DFT results

formula	space group	theory	remark	energy of mixing from Sn2GeSi3N8 and Hf2GeSi3N8 in the Pm structure [meV/atom]
HfSnGeSi3N8	Pm	AM05	doubtful: it includes the strain energy of another functional's geometry	0.417